{"formula": "monoclinic Ge2IrTe2Se2", "sg": "C2/m", "xc": "r2SCAN+rVV10", "interband imaginary permittivity ε″ at 3 eV": 11, "interband imaginary permittivity ε″ at 5 eV": 12}
{"formula": "Th2Mn2Si2C", "sg": "C2/m", "xc": "r2SCAN", "density of states at the Fermi energy [per eV per atom]": 0.57}
{"formula": "rhombohedral BaYbAsBr", "sg": "R3m", "xc": "HSE06", "calculated smallest direct band-gap energy E_g,dir [eV]": 1.19}
{"formula": "monoclinic Li3Tm2ScSe6", "sg": "C2/m", "xc": "r2SCAN", "out-of-plane hole effective mass (⊥ ab) [mₑ]": 0.52, "m_h* (∥ b) [mₑ]": 1.1, "hole effective mass along the a axis [mₑ]": 1.1}
{"formula": "trigonal LaFeIrO6", "sg": "P312", "xc": "r2SCAN+U", "C11 [GPa]": 236, "C12 [GPa]": 129, "C13 [GPa]": 101, "C33 [GPa]": 161, "C44 [GPa]": 53.3, "C15 [GPa]": -21.3}
{"formula": "CaYB", "sg": "Cmcm", "xc": "r2SCAN", "principal EFG component V_zz at the Ca site [×10²¹ V/m²]": 2.97, "η_Q(Ca)": 0.48, "magnitude of e²qQ/h at the Ca site [MHz]": 2.93, "highest zero-field quadrupole resonance frequency of the Ca nuclei [MHz]": 0.612, "principal EFG component V_zz at the Y site [×10²¹ V/m²]": 5.11, "η_Q(Y)": 0.30}
{"formula": "BaSrSn", "sg": "F-43m", "xc": "r2SCAN", "nearest-neighbour bond length d(Ba–Sn) [Å]": 3.57, "nearest-neighbour bond length d(Sr–Sn) [Å]": 3.57}
{"formula": "tetragonal La2Pd3PtAs4", "sg": "P-4m2", "xc": "r2SCAN", "La 5d partial density of states at the Fermi level per eV per La atom": 0.32, "La 4f partial density of states at the Fermi level per eV per La atom": 0.085, "Pd 4d partial density of states at the Fermi level per eV per Pd atom": 0.22, "Pt 5d partial density of states at the Fermi level per eV per Pt atom": 0.33, "As 4s partial density of states at the Fermi level per eV per As atom": 0.025, "As 4p partial density of states at the Fermi level per eV per As atom": 0.29}
{"formula": "trigonal HfTaMoO6", "sg": "P-31c", "xc": "r2SCAN+U", "largest sphere-integrated spin magnetic moment [Bohr magnetons]": 1.85, "average spin splitting in the highest 1 eV of occupied states [eV]": 0.011, "avg. spin splitting (CBM to CBM + 1 eV) [eV]": 0.025, "energy of the lowest competing magnetic order relative to the lowest altermagnetic order [meV per magnetic atom]": 2.3}
{"formula": "orthorhombic La3Ru3Ga", "sg": "Cmcm", "xc": "r2SCAN", "interband imaginary permittivity ε″ at 0.5 eV": 51, "interband imaginary permittivity ε″ at 0.75 eV": 48, "interband imaginary permittivity ε″ at 1 eV": 43, "interband imaginary permittivity ε″ at 1.25 eV": 39, "interband imaginary permittivity ε″ at 1.5 eV": 31, "interband imaginary permittivity ε″ at 2 eV": 26}
{"formula": "Sn3Bi", "sg": "Fm-3m", "xc": "r2SCAN+rVV10", "electron occupation of the 6p subshell per bismuth atom": 2.9, "band center ε_6p − E_F of occupied Bi states [eV]": -3.15}
{"formula": "monoclinic C4H6BCrF5N2", "sg": "C2/c", "xc": "r2SCAN+rVV10", "heat of formation [eV/atom]": -1.1}
{"formula": "monoclinic Ca2RhSi2", "sg": "C2/m", "xc": "r2SCAN", "C46 [GPa]": 0.5}
{"formula": "orthorhombic strontium dioxide", "sg": "Immm", "xc": "r2SCAN", "principal EFG component V_zz at the Sr site [×10²¹ V/m²]": -4.19, "η_Q(Sr)": 0.88, "magnitude of e²qQ/h at the Sr site [MHz]": 30.9, "highest zero-field quadrupole resonance frequency of the Sr nuclei [MHz]": 4.80, "principal EFG component V_zz at the O site [×10²¹ V/m²]": 30.2, "η_Q(O)": 0.08}
{"formula": "triclinic FeGe3", "sg": "P-1", "xc": "r2SCAN", "fractional change in magnetic moment per fractional change in volume": 10.4, "modulus of hydrostatic compression [GPa]": 76.6}
{"formula": "cubic Rh2ZrIn", "sg": "Fm-3m", "xc": "r2SCAN", "ratio of absorption cross-section to particle volume for a small sphere suspended in water at wavelengths of 400 to 700 nm [μm²/μm³]": 9.9, "ratio of absorption cross-section to particle volume for a small sphere suspended in water at wavelengths of 700 to 1350 nm [μm²/μm³]": 5.7}
{"formula": "rhombohedral LiBiIn4S8", "sg": "R3m", "xc": "r2SCAN", "ΔE(VB1–VB2) [eV]": 0.68}
{"formula": "monoclinic InWO4", "sg": "P21/c", "xc": "r2SCAN+U", "Pugh's ratio B/G": 2.26, "P-wave velocity V_P [km s⁻¹]": 6.33, "shear-wave speed c_s [km s⁻¹]": 3.34, "Debye velocity [km s⁻¹]": 3.73, "Debye temperature (Θ_D) [K]": 484, "minimum lattice thermal conductivity [W/(m·K)]": 1.4}
{"formula": "orthorhombic La3Rh3Ga2", "sg": "Cmcm", "xc": "r2SCAN", "mean atomic volume [Å³ per atom]": 22}
{"formula": "rhombohedral BaAuAl2", "sg": "R-3m", "xc": "r2SCAN", "Ba 5d partial density of states at the Fermi level per eV per Ba atom": 0.70, "Au 5d partial density of states at the Fermi level per eV per Au atom": 0.071, "Al 3p partial density of states at the Fermi level per eV per Al atom": 0.35}
{"formula": "monoclinic Zr3Cu4Ga2", "sg": "C2/m", "xc": "r2SCAN", "heat of formation [eV/atom]": -0.4}
{"formula": "Ba11Os4O24", "sg": "I41/a", "xc": "r2SCAN", "modulus of rigidity (G) [GPa]": 37.8, "E [GPa]": 99.7, "Poisson's ratio (μ)": 0.32, "density [g/cm^3]": 7.02, "modulus of hydrostatic compression [GPa]": 92.0, "universal anisotropy index (5G_V/G_R + K_V/K_R − 6)": 0.01}
{"formula": "hexagonal Ti4SiN3", "sg": "P63/mmc", "xc": "r2SCAN", "Drude plasma energy ħΩ_p [eV]": 4.37, "root-mean-square Fermi velocity [×10⁵ m/s]": 4.29, "ρ·λ [×10⁻¹⁶ Ω m²]": 11.7, "plasma frequency along the direction where it is lowest [eV]": 4.33, "largest principal plasma frequency [eV]": 4.46, "figure of merit ρλ along the optimal transport axis [×10⁻¹⁶ Ω m²]": 11.3}
{"formula": "monoclinic FrEuW2O8", "sg": "C2/c", "xc": "HSE06", "calculated smallest direct band-gap energy E_g,dir [eV]": 2.68}
{"formula": "orthorhombic C4H10N2O2", "sg": "Pnma", "xc": "r2SCAN+rVV10", "formation energy relative to the convex hull [meV/atom]": 68, "E_coh [eV/atom]": 4.32, "density [g/cm^3]": 1.19}
{"formula": "monoclinic Ca2Ag3RuO6", "sg": "C2/m", "xc": "r2SCAN", "Pugh's ratio B/G": 3.46, "P-wave velocity V_P [km s⁻¹]": 5.05, "shear-wave speed c_s [km s⁻¹]": 2.31, "Debye velocity [km s⁻¹]": 2.60, "Debye temperature (Θ_D) [K]": 314, "minimum lattice thermal conductivity [W/(m·K)]": 0.89}
{"formula": "Ta6IrSb", "sg": "Pm-3", "xc": "r2SCAN", "incompressibility [GPa]": 223}
{"formula": "monoclinic NaVSe2F2", "sg": "P21", "xc": "r2SCAN", "electron occupation of the 3d subshell per vanadium atom": 3.2, "band center ε_3d − E_F of occupied V states [eV]": -2.82, "electron occupation of the 4p subshell per selenium atom": 4.4, "band center ε_4p − E_F of occupied Se states [eV]": -2.41, "electron occupation of the 2p subshell per fluorine atom": 5.6, "band center ε_2p − E_F of occupied F states [eV]": -5.42}
{"formula": "monoclinic Na4CuAuAs2", "sg": "C2/m", "xc": "r2SCAN", "heat of formation [eV/atom]": -0.5}
{"formula": "tetragonal GdYCu2O2Se2", "sg": "P4mm", "xc": "r2SCAN", "nearest-neighbour bond length d(Y–O) [Å]": 2.24, "nearest-neighbour bond length d(Gd–O) [Å]": 2.27, "nearest-neighbour bond length d(Cu–Se) [Å]": 2.50}
{"formula": "tetragonal K2CuHgF6", "sg": "I4/m", "xc": "r2SCAN+U", "nearest-neighbour bond length d(Cu–F) [Å]": 1.91, "nearest-neighbour bond length d(Hg–F) [Å]": 2.16, "nearest-neighbour bond length d(K–F) [Å]": 2.72}
{"formula": "orthorhombic MgNi2Si", "sg": "Pnma", "xc": "r2SCAN", "interband imaginary permittivity ε″ at 0.5 eV": 72, "interband imaginary permittivity ε″ at 0.75 eV": 53, "interband imaginary permittivity ε″ at 1 eV": 32, "interband imaginary permittivity ε″ at 1.25 eV": 29, "interband imaginary permittivity ε″ at 1.5 eV": 23, "interband imaginary permittivity ε″ at 2 eV": 15}